DFT results

crystal & symmetry & system & theory & remark & result \\
\hline
gaseous Cr(CO)5(SMe2) & - & name: pentacarbonyl(dimethyl sulfide)chromium & B2GP-PLYP-D3(BJ)//ωB97X-D3(BJ) & not checked against measurements; the double hybrid and the other functionals disagree & vertical ionisation energy (VIE) 8.41 eV; adiabatic ionisation energy 8.34 eV \\
Os2Al3 & I4/mmm & free-standing 0.99 nm diameter [110] nanowire, 25 atoms per repeat, as Al15Os10, 300 K, current along the wire & RPBE on rescaled r²SCAN geometries & not checked against measurements; partly reconstructed from the ideal cut; functionals differ widely on its moments & Sharvin conductance 3.44 G₀; ballistic Landauer conductance per cross-sectional area G/A 0.334 ×10¹⁵ S/m²; ballistic conductance per unit area relative to bulk 0.600; (σ/τ)/(σ/τ)_bulk at equal constant τ 0.230 \\